We ran PBEsol with a finer k-mesh on r2SCAN+rVV10 geometries on a T-phase (P4mm) PbTiO₃ (001) layer between two grounded V (001) contacts (17 cation planes thick, ending in PbO, bcc V strained to fit the film, abrupt single-domain model) (remark: the same calculation in r2SCAN+rVV10 missed its lab check; the electrode is strained by up to 7.9%; carriers spilled into the film in r2SCAN+rVV10, so barriers and fields reflect a pinned band edge, not the interface; includes any change in the interface's bonding) and found that its ΔΦB for electrons (P away from electrode − P toward electrode) is -0.04 eV. We ran PBEsol at r2SCAN's lattice on a B substitutional on Si (B(Si)) in quartz (silicon dioxide) in #154 (charge -1, C2 symmetry) and found that its interatomic distance d_B–O from the defect B, averaged over 4 adjacent O atoms is 1.474 Å.